Relaxed structures from a DFT study of a Ga vacancy near the interface of SiO2 on the polar faces of GaN

They can include metastable forms and reference structures, such as a clean host or a free molecule. Learned potentials proposed many of the starting structures, and made any amorphous part.

A periodic cell (Ga157H12N150O146Si66, charge -2, net moment 1 μB), relaxed in HSE06:
531
Lattice="11.0371 11.4701 0 -11.9201 11.4701 0 0.483 -0.349 25.1699" pbc="T T T"
N -3.02 7.195 0.487
N -9.164 8.849 0.45
N -6.873 11.132 0.605
N -3.441 18.748 0.56
N -2.104 4.167 0.708
N 0.175 6.511 0.693
N -6.072 8.004 0.686
Si 4.183 9.318 0.7
N -2.506 15.633 0.688
N 5.785 16.303 0.744
N 2.781 17.179 0.719
N -0.317 17.941 0.741
N 3.235 5.753 0.775
N 1.516 11.8 0.836
N 0.593 14.885 0.836
N -5.663 16.436 0.773
N -1.184 1.165 0.923
N 1.019 3.467 0.869
N -0.669 9.534 0.87
N -3.728 10.347 0.854
N 7.701 10.347 0.889
N -10.044 11.927 0.863
N -1.544 12.612 0.886
N 6.728 13.33 0.932
N -4.695 13.418 0.888
N -1.206 21.032 0.851
N 3.653 14.078 0.973
N -7.788 14.207 0.961
Ga -3.478 5.417 1.248
N 5.346 8.144 1.168
Ga -7.395 9.363 1.214
Ga -3.884 16.929 1.24
Ga -0.335 4.762 1.344
Ga -1.189 7.717 1.259
Ga -4.273 8.541 1.314
N 2.609 8.851 1.289
Ga -10.449 10.088 1.331
N 4.553 10.906 1.305
Ga -8.199 12.384 1.327
Ga 1.442 18.521 1.269
Ga -1.672 19.202 1.286
Ga 2.792 4.013 1.436
Ga 5.002 6.308 1.367
Ga 1.961 7.077 1.396
Ga 7.149 8.547 1.399
Ga -5.139 11.609 1.365
Ga -2.894 13.882 1.411
Ga 8.514 13.883 1.446
Ga 2.346 15.417 1.425
Ga -0.778 16.179 1.359
Ga 4.556 17.656 1.361
Ga 0.549 1.709 1.498
Ga 1.152 10.001 1.465
Ga -1.966 10.848 1.489
Ga 9.433 10.867 1.512
Ga 6.295 11.52 1.514
Ga 3.275 12.244 1.52
Ga 0.201 13.088 1.464
Ga 5.415 14.604 1.536
Ga -6.013 14.72 1.48
N -3.426 5.489 3.248
N -7.379 9.318 3.217
N -0.339 4.717 3.317
N -1.23 7.759 3.261
N -4.288 8.529 3.271
N -10.446 10.069 3.294
N -5.161 11.589 3.332
N -8.238 12.359 3.323
N -0.751 16.181 3.321
N -3.83 16.96 3.263
N 4.549 17.722 3.306
N 1.472 18.516 3.254
N -1.634 19.239 3.276
N 0.58 1.676 3.424
N -2.522 2.44 3.401
N 2.774 3.96 3.383
N 4.991 6.208 3.373
N 1.869 6.97 3.387
N 7.265 8.539 3.377
N 0.983 10.083 3.419
N -2.061 10.831 3.418
N 9.435 10.84 3.441
N 0.163 13.129 3.402
N -2.942 13.89 3.373
N -6.03 14.652 3.421
N 2.336 15.447 3.365
N 6.379 11.612 3.472
N 3.202 12.391 3.473
N 5.422 14.652 3.454
N 4.127 9.303 3.742
Ga -2.974 7.252 3.93
Ga -6.062 8.047 3.909
Ga 5.485 7.986 3.914
Ga -9.121 8.816 3.927
Ga 2.314 8.775 3.925
Ga -6.929 11.086 3.939
Ga -2.531 15.698 3.948
Ga 2.779 17.238 3.939
Ga -0.303 17.98 3.905
Ga -1.187 1.166 4.029
Ga 1.007 3.475 3.989
Ga -2.099 4.239 3.955
Ga -5.164 4.991 3.973
Ga 3.235 5.743 3.996
Ga 0.105 6.496 3.951
Ga -0.756 9.525 3.989
Ga -3.842 10.313 3.953
Ga 7.667 10.304 4.045
Ga 4.579 11.129 3.985
Ga -10.002 11.853 3.954
Ga -1.614 12.626 4.008
Ga -4.715 13.371 3.983
Ga -7.816 14.15 3.98
Ga 0.568 14.924 3.985
Ga -5.586 16.453 3.973
Ga -3.376 18.715 3.966
Ga -1.164 21.006 3.96
Ga 1.454 11.837 4.056
Ga 6.769 13.387 4.054
Ga 3.638 14.166 4.05
N 0.998 3.458 5.933
N -2.107 4.242 5.918
N 3.237 5.743 5.947
N 0.108 6.507 5.926
N -2.981 7.269 5.902
N -6.053 8.045 5.89
N -9.122 8.823 5.895
N -0.752 9.542 5.942
N -3.846 10.315 5.919
N -6.93 11.085 5.915
N -10.021 11.849 5.918
N -4.736 13.377 5.934
N -7.833 14.155 5.949
N 0.56 14.922 5.927
N -2.537 15.701 5.912
N -5.595 16.454 5.941
N 5.863 16.472 5.928
N 2.789 17.231 5.893
N -0.302 17.982 5.886
N -3.39 18.729 5.938
N -1.163 21.022 5.919
N 5.457 8.021 5.952
N 2.332 8.812 5.954
N 7.655 10.318 5.996
N 4.559 11.112 5.995
N 1.444 11.85 5.996
N -1.628 12.624 5.967
N 9.848 12.631 5.984
N 6.74 13.401 5.99
N 3.639 14.178 5.998
Ga -0.332 4.72 6.543
Ga 1.907 7.023 6.518
Ga 4.12 9.298 6.55
Ga -2.071 10.816 6.547
Ga -5.162 11.595 6.549
Ga -8.263 12.362 6.539
Ga -2.975 13.913 6.526
Ga -6.053 14.678 6.545
Ga -0.768 16.193 6.525
Ga 1.469 18.505 6.502
Ga -1.636 19.252 6.547
Ga 0.599 1.671 6.56
Ga 2.756 3.98 6.56
Ga -3.425 5.504 6.588
Ga 5 6.255 6.582
Ga -1.22 7.777 6.557
Ga -4.292 8.542 6.559
Ga 7.202 8.529 6.592
Ga -7.362 9.309 6.559
Ga 1.009 10.06 6.593
Ga 9.43 10.816 6.567
Ga 6.325 11.601 6.593
Ga 3.214 12.363 6.579
Ga 0.146 13.142 6.586
Ga 8.507 13.925 6.55
Ga 5.42 14.694 6.575
Ga 2.304 15.469 6.562
Ga -3.855 16.963 6.596
Ga 4.543 17.739 6.562
Ga 0.582 21.55 6.568
N 1.485 18.512 8.436
N 0.607 1.664 8.526
N 2.717 3.996 8.508
N -0.341 4.705 8.492
N 1.926 7.028 8.455
N -1.226 7.788 8.513
N -4.285 8.551 8.533
N -7.352 9.309 8.544
N -2.054 10.809 8.503
N 9.445 10.809 8.519
N -5.157 11.602 8.514
N -8.277 12.365 8.5
N 3.196 12.372 8.536
N 0.155 13.141 8.545
N -2.999 13.919 8.463
N 8.484 13.924 8.482
N -6.074 14.69 8.504
N 5.401 14.702 8.523
N 2.267 15.485 8.504
N -0.782 16.181 8.478
N 4.544 17.739 8.533
N -1.65 19.264 8.507
N -3.45 5.504 8.56
N 4.994 6.257 8.557
N 7.208 8.549 8.565
N 4.131 9.307 8.564
N 1.006 10.084 8.578
N 6.332 11.61 8.556
N -3.883 16.969 8.571
N 0.578 21.558 8.551
Ga 0.158 6.513 9.006
Ga -1.66 12.638 9.018
Ga 9.83 12.643 9.02
Ga -0.283 17.983 9.003
Ga -2.108 4.22 9.136
Ga 2.336 8.784 9.131
Ga -6.933 11.128 9.104
Ga 4.547 11.124 9.114
Ga -4.756 13.411 9.118
Ga 6.724 13.42 9.134
Ga -7.867 14.191 9.054
Ga 3.601 14.2 9.056
Ga -2.548 15.683 9.131
Ga 1.891 20.263 9.133
Ga 0.977 3.454 9.187
Ga 3.218 5.762 9.179
Ga -2.975 7.278 9.2
Ga -6.02 8.021 9.195
Ga 5.463 8.017 9.201
Ga -0.742 9.538 9.206
Ga -3.811 10.336 9.161
Ga 7.679 10.335 9.172
Ga -10.013 11.862 9.212
Ga 1.458 11.858 9.222
Ga 0.529 14.932 9.189
Ga -5.653 16.446 9.244
Ga 5.82 16.457 9.241
Ga 2.771 17.242 9.174
Ga -3.404 18.745 9.204
Ga -1.167 21.01 9.208
N 0.217 6.521 10.875
N -1.694 12.652 10.899
N 9.788 12.659 10.899
N -7.934 14.225 10.943
N 3.53 14.236 10.938
N -0.228 17.986 10.874
N -2.129 4.212 11.078
N 3.228 5.76 11.108
N 2.371 8.794 11.087
N -3.747 10.366 11.114
N 7.742 10.371 11.123
N -6.951 11.149 11.09
N 4.527 11.153 11.108
N -4.799 13.421 11.069
N 6.677 13.436 11.084
N -2.57 15.673 11.078
N 2.777 17.24 11.099
N 1.926 20.272 11.087
N 0.892 3.432 11.217
N -2.981 7.27 11.18
N -6.003 8.049 11.223
N 5.483 8.049 11.233
N -0.704 9.485 11.243
N 0.448 14.904 11.215
N -3.411 18.74 11.188
N -9.997 11.877 11.277
N 1.476 11.874 11.291
N -5.707 16.424 11.269
N 5.765 16.434 11.259
N -1.131 20.958 11.252
Ga 4.125 9.34 11.449
Ga -7.355 9.341 11.452
Ga -0.381 4.849 11.605
Ga -0.827 16.313 11.614
Ga 0.433 1.579 11.693
Ga -1.139 7.6 11.66
Ga -1.95 10.905 11.679
Ga 9.536 10.911 11.674
Ga -5.131 11.629 11.685
Ga 6.351 11.634 11.679
Ga -8.18 12.512 11.703
Ga 3.293 12.518 11.709
Ga -0.01 13.048 11.681
Ga -3.008 13.881 11.661
Ga 8.474 13.89 11.662
Ga -6.201 14.588 11.715
Ga 5.263 14.597 11.706
Ga -1.577 19.07 11.664
Ga 2.716 3.997 11.785
Ga -3.469 5.452 11.772
Ga 1.894 6.997 11.779
Ga 2.267 15.472 11.785
Ga -3.906 16.921 11.776
Ga 1.445 18.473 11.775
Ga -4.219 8.621 11.879
Ga 7.264 8.622 11.88
Ga 1.084 10.023 11.891
Ga 0.65 21.507 11.91
Ga 4.907 6.274 11.97
Ga 4.458 17.741 11.96
O -0.869 6.071 13.055
O -1.299 17.51 13.074
O -1.008 11.78 13.196
O 10.511 11.808 13.185
O -7.013 13.545 13.202
O 4.394 13.569 13.189
H 2.726 3.926 13.315
H 1.69 6.915 13.296
H 2.27 15.425 13.317
H 1.22 18.419 13.289
O -5.319 11.294 13.421
O 6.206 11.352 13.428
O -3.007 13.461 13.426
O 8.506 13.484 13.428
O -3.305 5.31 13.566
O 1.415 9.698 13.634
O -3.75 16.806 13.571
O -4.107 8.946 13.676
O 7.384 8.969 13.672
O -10.019 9.794 13.661
O 4.76 6.434 13.8
O 4.293 17.845 13.79
Si -1.887 5.603 14.241
Si 9.379 12.414 14.243
Si -2.135 12.395 14.252
Si -2.33 17.053 14.258
Si -4.45 10.361 14.391
Si 7.06 10.389 14.381
O 8.487 11.141 14.733
O 3.518 10.633 14.83
O -3.041 11.137 14.752
Si -6.961 13.906 14.804
Si 4.469 13.954 14.779
O 5.564 15.165 14.846
O -1.317 4.28 14.946
Si -9.117 9.514 14.946
Si 2.339 9.497 14.915
O -5.882 15.127 14.925
O 2.686 19.564 14.905
O 3.105 8.078 15.008
O -7.962 10.661 14.988
O -1.813 15.711 14.971
Si 3.428 18.148 15.117
Si 3.911 6.684 15.15
O 2.818 5.476 15.334
O -1.903 6.845 15.279
O -8.427 14.367 15.3
O 2.307 16.972 15.339
O -2.306 18.274 15.322
O 3.037 14.423 15.362
O -0.907 1.7 15.461
O -1.382 13.147 15.471
O 0.976 3.504 15.693
O -5.42 10.24 15.698
O 6.062 10.275 15.673
O -6.496 12.679 15.733
O 4.961 12.702 15.651
O 0.5 14.958 15.689
Si -0.594 3.225 15.921
Si 2.495 4.007 15.919
Si 4.688 11.118 15.852
Si -1.068 14.667 15.943
O -4.194 5.91 16.003
Si -6.763 11.098 15.989
Si 1.994 15.511 15.957
Si 6.284 15.845 16.127
O -4.568 17.307 16.072
O 1.456 9.676 16.245
Si -5.167 15.788 16.22
O 1.076 21.05 16.305
Si -3.025 6.983 16.42
O -6.772 6.788 16.543
Si -3.422 18.408 16.471
O 4.777 6.773 16.564
O 8.152 8.518 16.642
O -3.357 8.556 16.645
O 7.442 14.852 16.642
O -1.101 9.972 16.751
O -4.041 14.772 16.757
O -1.438 21.295 16.797
O 4.095 10.913 17.333
O 5.138 15.927 17.277
O -1.159 3.389 17.447
Si 0.354 9.601 17.392
Si -2.544 9.717 17.449
Si 9.003 9.657 17.435
O -6.309 15.918 17.362
O 2.668 4.059 17.5
O -7.246 10.852 17.511
O -1.593 14.823 17.484
O 2.083 15.61 17.548
Si 0.017 21.036 17.492
O 8.12 11.003 17.583
O -3.483 11.011 17.683
O -2.449 6.488 17.845
Si 4.759 17.404 17.848
Si 5.244 5.939 17.902
O -2.849 17.978 17.917
Si -2.698 3.252 17.992
O 0.283 8.091 18.015
Si -3.113 14.694 18.09
O 0.076 19.605 18.266
O 0.764 10.721 18.503
O -10.656 10.768 18.527
O -4.954 6.438 18.674
O 8.077 13.322 18.724
O 6.571 6.426 18.756
Si 2.683 4.869 18.878
O 3.996 5.828 18.921
Si 4.379 11.352 18.856
O 5.93 11.766 18.926
Si 7.52 11.82 18.858
O -3.352 13.308 18.865
O 3.57 17.269 18.925
O 1.35 5.783 19.016
Si -3.422 5.983 19.038
O -2.123 9.271 18.954
O 9.347 9.252 18.966
Si -7.092 11.376 19.036
Si -3.968 11.827 19.015
Si 2.246 16.331 18.968
O -3.178 4.378 19.06
O -3.559 15.859 19.13
Si -3.799 17.467 19.134
O -5.555 11.838 19.188
O -7.998 12.705 19.245
Si 0.803 7.276 19.323
O 3.533 12.675 19.254
O 0.981 17.285 19.306
Si 0.525 18.813 19.613
O 3.982 10.037 19.728
O 2.088 8.129 19.779
O 2.778 3.696 19.963
O -7.511 10.153 20.038
Si -10.812 11.343 20.04
Si 0.682 11.309 20.017
O 2.438 15.11 19.995
O 1.548 1.416 20.2
O 8.05 11.134 20.231
O 1.143 12.849 20.182
O 1.818 19.578 20.208
Si -2.095 10.117 20.341
Si 9.339 10.171 20.304
O -3.382 11.082 20.333
Si 2.621 13.536 20.291
Si -8.905 13.6 20.265
O -2.98 6.634 20.43
O -0.375 7.132 20.443
O -0.829 11.101 20.516
O 10.604 11.155 20.46
O -3.292 18.11 20.519
Si 2.797 9.331 20.567
O -0.717 18.773 20.659
Si -8.662 9.435 20.945
O 1.69 10.449 20.939
O -9.886 10.49 21.047
Si -1.771 7.354 21.238
O -2.057 8.937 21.422
O 9.311 9.05 21.435
Si -2.172 18.956 21.351
O 3.362 13.517 21.727
O -8.145 13.631 21.668
O 3.295 8.687 21.949
O 5.052 11.501 21.944
O -6.486 11.7 22.39
O -8.258 8.989 22.456
Si 4.429 12.798 22.696
O -1.884 6.744 22.755
Si -7.201 13.066 22.841
O -2.138 18.565 22.922
O 1.013 7.485 23.062
Si 2.423 8.26 23.263
Ga 5.515 10.406 23.271
O -5.813 8.987 23.445
O -0.487 4.585 23.541
O 4.972 5.129 23.477
O 5.563 13.656 23.457
O -1.43 13.758 23.523
O 4.452 15.927 23.506
O -1.113 16.313 23.526
O 0.749 19.076 23.502
O -1.741 2.184 23.645
O -3.16 4.355 23.639
O -4.53 6.571 23.64
O 0.919 12.126 23.604
O -6.247 14.081 23.61
O 1.844 16.48 23.601
O -4.509 17.537 23.56
O 1.031 1.087 23.734
O 2.291 4.803 23.691
O -3.629 15.071 23.665
O -3.2 8.633 23.821
O 7.908 8.581 23.847
O -1.542 10.578 23.832
O 9.703 10.6 23.835
Ga -5.87 10.751 23.777
O 7.089 11.048 23.823
O -4.105 11.22 23.824
O 3.812 18.369 23.797
Si 1.868 20.157 23.795
Ga 0.786 5.836 23.872
Si -2.971 7.05 23.916
O -9.878 10.153 23.91
O 3.537 12.024 23.887
O -8.294 12.453 23.944
Ga -5.3 15.863 23.901
Ga 0.27 17.37 23.943
O 2.052 9.708 23.971
Si -2.083 15.127 24.014
Ga 6.12 15.403 23.952
Si -3.406 18.542 23.966
Ga -0.707 0.808 24.128
Si -1.721 3.73 24.056
O 3.307 7.157 24.051
Si -5.764 7.566 24.086
Ga -0.826 12.214 24.09
Si 3.307 16.836 24.095
Si 3.633 5.554 24.154
O 4.742 9.183 24.232
Si 2.111 11.313 24.248
Si 8.265 10.078 24.298
Si -3.016 10.156 24.26
Si -9.665 11.708 24.276
H 1.542 3.109 25.016
H -0.186 9.293 25.024
H -4.231 13.116 25.034
H 1.096 14.518 24.985
H -0.781 20.782 25.005
H 7.158 12.919 25.081
H 4.212 13.678 25.128
H -7.162 13.935 25.11
